{"compound": "CdMgSe₂", "space_group": "P3m1, No. 156", "system": "P_Se defect (site 5 of 6), 1-in-24 replacement", "method": "r²SCAN+rVV10", "substitution energy [eV]": 3.15}
{"compound": "tetragonal SrTiO3", "space_group": "I4/mcm", "system": "Zn substituting for Ti, 1 in 8", "method": "r²SCAN+rVV10", "substitution energy [eV]": 9.28}